Calculated properties

Calculations on BaSr₄Te₅ (space group #139) with HSE06 yield a calculated electronic band gap of 2.4 eV.